First-principles data

Calculations on Cs2MgGeTe4 [No. 70] with r²SCAN+rVV10 yield a density of 4.34 g/cm³, an energy above competing phases of 78 meV/atom and a cohesive energy of 2.99 eV/atom.
Calculations on Lu8O11 [No. 9] with PBEsol yield a density of 9.51 g/cm³ and an energy above competing phases of 28 meV/atom.
Calculations on SrMgRuSi2 [No. 129] with PBEsol yield a density of 4.63 g/cm³, an energy above competing phases of 29 meV/atom and a states at Fermi level of 0.34 per eV per atom.
Calculations on AcFe9Si4 [No. 166] with r2SCAN yield a density of 7.29 g/cm³, an energy above competing phases of 14 meV/atom, a cohesive energy of 4.85 eV/atom and a states at Fermi level of 0.75 per eV per atom.
Calculations on pyrochlore yttrium dititanate [No. 227] with PBEsol yield a density of 5.05 g/cm³ and an energy above competing phases of 17 meV/atom. In the lab, it shows a density of 5030 kg/m³.
With r2SCAN, we obtain for FeSi22O44(AsO4) [P1] a density of 2.74 g/cm³, an energy above competing phases of 20 meV/atom and a cohesive energy of 6.30 eV/atom.
Calculations on BiAs [R32] (no spin) with r²SCAN+rVV10 yield a density of 7.75 g/cm³, a cohesive energy of 2.75 eV/atom and a states at Fermi level of 0.265 per eV per atom.
With r2SCAN, we obtain for SrWN2 [No. 194] a density of 10.12 g/cm³, an energy above competing phases of 184 meV/atom and a cohesive energy of 5.62 eV/atom.
Calculations on MgNi2 [No. 227] with r2SCAN yield a density of 6.14 g/cm³, an energy above competing phases of 5 meV/atom, a cohesive energy of 3.83 eV/atom and a states at Fermi level of 0.80 per eV per atom.
With r2SCAN, we obtain for ZnSnP2 [P-42c] a density of 4.52 g/cm³, an energy above competing phases of -25 meV/atom and a cohesive energy of 3.14 eV/atom. In experiments on ZnSnP2 (chalcopyrite, I-42d), the density is 4.52 g/cm³ (298 K, X-ray).
With r2SCAN, we obtain for NiCuAu6In [No. 1] a density of 15.88 g/cm³, an energy above competing phases of 56 meV/atom, a cohesive energy of 3.52 eV/atom and a states at Fermi level of 0.32 per eV per atom.
Calculations on LiY2CuSe4 [No. 160] with r2SCAN yield a density of 5.05 g/cm³, an energy above competing phases of 13 meV/atom and a cohesive energy of 4.66 eV/atom.
Calculations on Lu2O2Se [P-3m1] with r²SCAN+rVV10 yield a density of 9.55 g/cm³, an energy above competing phases of -84 meV/atom and a cohesive energy of 6.92 eV/atom.
With r²SCAN+U, we obtain for NiTc2O8 [No. 147] a density of 3.69 g/cm³ and an energy above competing phases of -108 meV/atom.
Calculations on Sr4Zn2Ta2O11 [Cm] with r2SCAN yield a density of 6.60 g/cm³, an energy above competing phases of 65 meV/atom and a cohesive energy of 5.88 eV/atom.
With r2SCAN, we obtain for cubic perovskite strontium stannate a density of 6.30 g/cm³, an energy above competing phases of 36 meV/atom and a cohesive energy of 5.13 eV/atom. Experiment gives SrSnO3 (perovskite, Pnma) a density of 6.434 g/cm³ (from unit-cell volume).
Calculations on Sr8Ti7O20(O2)2 [P-1] with r²SCAN+U yield a density of 4.95 g/cm³ and an energy above competing phases of 18 meV/atom.
With MS2, we obtain for PtCuBe4 [No. 216] a density of 8.79 g/cm³ and a states at Fermi level of 0.22 per eV per atom.
Calculations on Fe11V2O4(PO4)7 [No. 1] with r²SCAN+U yield a density of 3.92 g/cm³.
Calculations on Lu3GaN [No. 221] with r2SCAN yield a density of 10.44 g/cm³, an energy above competing phases of 20 meV/atom, a cohesive energy of 5.20 eV/atom and a states at Fermi level of 0.35 per eV per atom.
Calculations on LaAuO2 [No. 166] with r2SCAN yield a density of 7.88 g/cm³, an energy above competing phases of 62 meV/atom and a cohesive energy of 5.63 eV/atom.
With r²SCAN+U+rVV10, we obtain for LiCuO2 [R-3m] a density of 5.03 g/cm³ and an energy above competing phases of -36 meV/atom.
Calculations on Ga2SiTe [No. 115] with r²SCAN+rVV10 yield a density of 4.82 g/cm³, an energy above competing phases of 40 meV/atom and a cohesive energy of 3.51 eV/atom.
With r2SCAN, we obtain for gallium orthoarsenate (GaAsO4) [No. 33] a density of 3.40 g/cm³, an energy above competing phases of 27 meV/atom and a cohesive energy of 4.47 eV/atom. Experiment gives GaAsO4 (hexagonal, P3121) a density of 4.2 g/cm³ (calculated from X-ray cell).
Calculations on Mo3As [No. 121] with r2SCAN yield a density of 9.80 g/cm³, an energy above competing phases of 143 meV/atom, a cohesive energy of 4.96 eV/atom and a states at Fermi level of 0.79 per eV per atom.
Calculations on SnPBr [No. 88] with r²SCAN+rVV10 yield a density of 4.29 g/cm³, an energy above competing phases of 68 meV/atom and a cohesive energy of 3.21 eV/atom.
With r2SCAN, we obtain for Bi2HfO4S [P4/mmm] a density of 9.66 g/cm³, an energy above competing phases of 63 meV/atom and a cohesive energy of 5.17 eV/atom.
Calculations on Sc3Mo2Tl2B8 [P-6m2] with r2SCAN yield a density of 7.58 g/cm³, an energy above competing phases of 163 meV/atom, a cohesive energy of 5.70 eV/atom and a states at Fermi level of 0.36 per eV per atom.
Calculations on Mg3Al4As6S8Br2 [No. 164] with r²SCAN+rVV10 yield a density of 3.32 g/cm³ and a cohesive energy of 3.93 eV/atom.
With r²SCAN+U+rVV10, we obtain for NiMo2O7 [No. 2] a density of 5.07 g/cm³.
With r2SCAN, we obtain for Ti2AgC [No. 194] a density of 6.34 g/cm³, a cohesive energy of 5.49 eV/atom and a states at Fermi level of 0.62 per eV per atom.
Calculations on Li3Au4 [No. 148] with r2SCAN yield a density of 12.46 g/cm³, an energy above competing phases of 12 meV/atom, a cohesive energy of 3.11 eV/atom and a states at Fermi level of 0.20 per eV per atom.